- parallel bilayer of Bi2Se3 in AbCaB CaBcA stacking, stacking listed bottom to top, anions in uppercase: optB86b-vdW (remark: not checked against measurements) interlayer shear frequency ω$_S$ in the rigid-layer model 14.7 cm^-1, rigid-layer breathing mode frequency 19.2 cm^-1
- VC in Fm-3m, in tension along [111], other stresses relaxed: r2SCAN meta-GGA (remark: run without spin, though a magnetic state lies lower at the highest stress; past the first instability in r2SCAN) true stress at 10% tensile strain 46.1 GPa, true stress at 12.5% tensile strain 55.2 GPa, true stress at 15% tensile strain 63.2 GPa, true stress at 17.5% tensile strain 69.7 GPa, true stress at 20% tensile strain 74.3 GPa, true stress at 22.5% tensile strain 77.5 GPa